Computed values

At the PBEsol+SOC level, Ta3MnFe2 [P4/mmm] (remark: doubtful) shows a mean density of states in a window of roughly ±0.2 eV centred on EF of 0.646 states/eV per atom and a largest local spin magnetic moment μ_spin of 1.073 μB.